Computed values

AcIn (space group Pm-3m), (110) surface
functional: r2SCAN+rVV10
γ_surf: 0.87 J m-2

TlBaOBr (space group C2/m), (100) facet
functional: rev-vdW-DF2
γ_surf: 0.10 J m-2

NaBaP (space group P-62m), (11-21) surface
functional: r2SCAN+rVV10
remark: may be polar
γ_surf: 0.71 J m-2

BaIr2P2 (space group I4/mmm), (001) facet, another cut
functional: r2SCAN meta-GGA
γ_surf: 0.81 J m-2

ThP2 (space group P21/m), (110) surface
functional: r2SCAN+rVV10
γ_surf: 0.92 J m-2

LaNi2B2 (space group I4/mmm), (001) surface, no spin
functional: r2SCAN meta-GGA
γ_surf: 1.61 J m-2

NaZr3P4 (space group R-3m), (0001) facet
functional: r2SCAN meta-GGA
γ_surf: 0.65 J m-2

ThIr2 (space group Fd-3m), (331) facet
functional: r2SCAN meta-GGA
γ_surf: 1.84 J m-2